DFT results

Crystal  System  Method  Remark  Result
unsupported (001) nanosheet comprising 6 cationic layers of orthorhombic Pca21-Hf0.5Zr0.5O2  polar along c, alternating Hf/Zr cation planes, 26 Å² surface cell with 1 O per face exchanged for 2 F each, faces named after the polarization direction as cut  LDA on r2SCAN+rVV10 geometries  not checked against measurements; the film left that phase as it relaxed, and what it became depends on the search  excess energy per surface area (mean of both faces, relative to the crystal and free HF and H2O at 0 K) -0.065 J/m²; energy relative to the bulk monoclinic (P21/c) phase and free HF and H2O at 0 K 26.0 meV per cation; vacuum level at the polarization's positive face minus that at its negative face 0.00 eV
unsupported (101) nanosheet comprising 8 cationic layers of orthorhombic Pca21-HfO2  polar c axis, coverage of 3 HCl per 36 Å² on each face  r2SCAN on r2SCAN+rVV10 geometries  not checked against measurements; includes the effect of the field from its faces' net charge; it may have no barrier to the lower form; only metastable  excess energy per surface area (mean of both faces, relative to the crystal and free HCl at 0 K) 0.183 J/m²; energy relative to the bulk monoclinic (P21/c) phase and free HCl at 0 K 113.7 meV per cation